Crystal & Functional & Remark & Result \\
\hline
conversion of adsorbed WCl$_6$ and adsorbed boron into adsorbed WCl$_5$ and adsorbed BCl on W(110) & harmonic transition-state theory on rev-vdW-DF2 & this method missed its lab check on barriers; only an estimate, as no saddle converged; further bonds break past the saddle & log10 of the forward rate constant in s⁻¹ (200 °C, per site at unit coverages) 5.8; log10 of the forward rate constant in s⁻¹ (300 °C, per site at unit coverages) 7.1; log10 of the forward rate constant in s⁻¹ (400 °C, per site at unit coverages) 7.9; log10 of the backward rate constant in s⁻¹ (300 °C, per site at unit coverages) -22.7 \\
OCHNCHO* dissociation to OCHNCO* + H* at the (111) surface of copper & harmonic transition-state theory on r2SCAN+rVV10//rev-vdW-DF2 & the same calculation in rev-vdW-DF2 missed its lab check on barriers & log10 of the forward rate constant in s⁻¹ (200 °C) -0.1; log10 of the forward rate constant in s⁻¹ (300 °C) 2.2; log10 of the forward rate constant in s⁻¹ (400 °C) 3.9; log10 of the backward rate constant in s⁻¹ (300 °C, per site at unit coverages) 8.2 \\
conversion of adsorbed Ir(CH$_2$CHCH$_2$)$_3$ and adsorbed oxygen into adsorbed Ir(CH$_2$CHCH$_2$)$_2$(CH$_2$CCH$_2$) and adsorbed OH on Ir(111) & harmonic transition-state theory on rev-vdW-DF2 & this method missed its lab check on barriers; a lower path, on which other bonds change too, may exist & log10 of the forward rate constant in s⁻¹ (200 °C, per site at unit coverages) 2.3; log10 of the forward rate constant in s⁻¹ (300 °C, per site at unit coverages) 4.2; log10 of the forward rate constant in s⁻¹ (400 °C, per site at unit coverages) 5.6; log10 of the backward rate constant in s⁻¹ (300 °C, per site at unit coverages) -18.1 \\
the reaction SiHI3* → SiHI2* + I* on Co/Si-terminated CoSi(100) & harmonic transition-state theory on r2SCAN+rVV10//rev-vdW-DF2 & the same calculation in rev-vdW-DF2 missed its lab check on barriers; an adsorbate has partly split; the barrier may be too low, as DFT didn't follow the whole path; it probably has a faster way to split; the slab's lower magnetic state isn't used & log10 of the forward rate constant in s⁻¹ (200 °C) 9.6; log10 of the forward rate constant in s⁻¹ (300 °C) 10.1; log10 of the forward rate constant in s⁻¹ (400 °C) 10.4 \\
CH$_3$N(CH)CH$_3$* dissociation to CH$_3$N(C)CH$_3$* + H* at the (111) surface of rhodium & harmonic transition-state theory on r2SCAN+rVV10//rev-vdW-DF2 & the same calculation in rev-vdW-DF2 missed its lab check on barriers; the slab's lower magnetic state isn't used & log10 of the forward rate constant in s⁻¹ (200 °C) 10.2; log10 of the forward rate constant in s⁻¹ (300 °C) 10.9; log10 of the forward rate constant in s⁻¹ (400 °C) 11.3; log10 of the backward rate constant in s⁻¹ (300 °C, per site at unit coverages) 3.2 \\
reaction Ti(N(CH3)2)* + H* → Ti* + HN(CH3)2* on Si-terminated C54-TiSi2(111) & harmonic transition-state theory on rev-vdW-DF2 & this method missed its lab check on barriers; only an estimate, as no saddle converged & log10 of the forward rate constant in s⁻¹ (200 °C, per site at unit coverages) -1.6; log10 of the forward rate constant in s⁻¹ (300 °C, per site at unit coverages) 1.0; log10 of the forward rate constant in s⁻¹ (400 °C, per site at unit coverages) 2.8; log10 of the backward rate constant in s⁻¹ (300 °C, per site at unit coverages) 9.2 \\
SiI$_2$CH$_3$* dissociation to CH$_3$* + SiI$_2$* on TaSi$_2$(10$\bar{1}$2)-Si & harmonic transition-state theory on RPBE//rev-vdW-DF2 & - & log10 of the forward rate constant in s⁻¹ (200 °C) 2.4; log10 of the forward rate constant in s⁻¹ (300 °C) 4.2; log10 of the forward rate constant in s⁻¹ (400 °C) 5.4; log10 of the backward rate constant in s⁻¹ (300 °C, per site at unit coverages) 6.1 \\
MoO$_2$Br* dissociation to MoO$_2$* + Br* at the (111) surface of molybdenum & harmonic transition-state theory on optB88-vdW//rev-vdW-DF2 & the same calculation in rev-vdW-DF2 missed its lab check on barriers & log10 of the forward rate constant in s⁻¹ (200 °C) 10.6; log10 of the forward rate constant in s⁻¹ (300 °C) 11.0; log10 of the forward rate constant in s⁻¹ (400 °C) 11.2; log10 of the backward rate constant in s⁻¹ (300 °C, per site at unit coverages) 8.6 \\
reaction Ru(C2H5)Cp(CO)* → RuCp(CO)* + C2H5* on Ru(10-15) & harmonic transition-state theory on RPBE//rev-vdW-DF2 & the barrier may be far too high, as the path may not begin at the reactant's lowest pose & log10 of the forward rate constant in s⁻¹ (200 °C) 7.6; log10 of the forward rate constant in s⁻¹ (300 °C) 8.7; log10 of the forward rate constant in s⁻¹ (400 °C) 9.4; log10 of the backward rate constant in s⁻¹ (300 °C, per site at unit coverages) 1.7 \\
reaction Al(CH3)2(Cp)* → Al(CH3)2* + (Cp)* on Al/Co-terminated CoAl(110) & harmonic transition-state theory on RPBE//rev-vdW-DF2 & a lower path, on which other bonds change too, may exist; further bonds break past the saddle; the reactant is unbound in this method, so this means little & log10 of the forward rate constant in s⁻¹ (200 °C) 10.8; log10 of the forward rate constant in s⁻¹ (300 °C) 11.1; log10 of the forward rate constant in s⁻¹ (400 °C) 11.3 \\
F loss from adsorbed Mo(NH$_2$)F to give Mo(NH$_2$)* and F* on β-Mo$_2$N(001) with Mo/N termination & harmonic transition-state theory on rev-vdW-DF2 & this method missed its lab check on barriers; the program warned about an electronic state & log10 of the forward rate constant in s⁻¹ (200 °C) 1.6; log10 of the forward rate constant in s⁻¹ (300 °C) 3.6; log10 of the forward rate constant in s⁻¹ (400 °C) 5.0; log10 of the backward rate constant in s⁻¹ (300 °C, per site at unit coverages) 10.0 \\
SiFI2* → SiI2* + F* on the Si-terminated (10-11) surface of hexagonal MoSi2 & harmonic transition-state theory on optB88-vdW//rev-vdW-DF2 & the same calculation in rev-vdW-DF2 missed its lab check on barriers; an adsorbate has partly split & log10 of the forward rate constant in s⁻¹ (200 °C) 5.1; log10 of the forward rate constant in s⁻¹ (300 °C) 6.4; log10 of the forward rate constant in s⁻¹ (400 °C) 7.3 \\